| Compound | Case | Method | Remark | Bond length Ge-H [Å] | Shortest bond length Ge-Ge [Å] | Longest bond length Ge-Ge [Å] |
|---|---|---|---|---|---|---|
| bare Ge(100) in the p(2×2) buckled-dimer reconstruction | surface Ge atom (bonded to H and 3 Ge; 0.5 Å below the adsorbate-free surface's top heavy atom; one of 2 alike) beside the adsorbed product of the step H2 → H* + H* (H2 dissociates at a bond to H), adsorption density 0.78 nm⁻² | r2SCAN+rVV10 | the product may have lower forms | 1.54 | 2.46 | 2.49 |